First-principles data

We ran r2SCAN on InGa2P2Sb (Imm2) (-1.5% uniaxial strain along [010]) and found that its theoretical lowest direct bandgap is 0.544 eV.